Computed values

With r²SCAN+rVV10, we obtain for the reaction S-S + HBr → S-Br + H-S of one molecule with one S-S bond in non-crystalline GeS2 (at one 2.06 Å bond picked as typical, with the attacked S bonded to 2 S, and the leaving S to 1 S and 1 Ge at an angle of 96° to the bond, in the product) (remark: a learned potential made the glass) a net charge on the attacked S by Bader partitioning of 0.06 e, a partial charge (Bader) on the leaving S of -0.35 e, an AIM charge on the bromine atom from the reactant molecule of -0.12 e and a net atomic charge of the transferred H from Bader analysis of 0.04 e.